DFT results

[r2SCAN+rVV10//rev-vdW-DF2] reaction Ru(acac)3(g) + 19/2 O3(g) → Ru(s) + 9 CO2(g) + 6 CO(g) + 21/2 H2O(g), acac: acetylacetonate (remark: this method missed its lab check, putting depositions too far uphill): electronic reaction energy = -67.52 eV, reaction free energy with each gas at 1 bar (200 °C) = -78.28 eV, reaction free energy with each gas at 1 bar (300 °C) = -80.49 eV, reaction free energy with each gas at 1 bar (400 °C) = -82.66 eV
[scalar-relativistic PBE0] neutral In atom interacting with a neutral Os atom in vacuum, lowest state found, classical two-body scattering using the repulsive portion of V(R), COM collision energy (remark: not checked against measurements): momentum-transfer cross section (at 100 eV) = 5.52 Å², momentum-transfer cross section (at 300 eV) = 3.59 Å², momentum-transfer cross section (at 1000 eV) = 2.08 Å², momentum-transfer cross section (at 3000 eV) = 1.18 Å²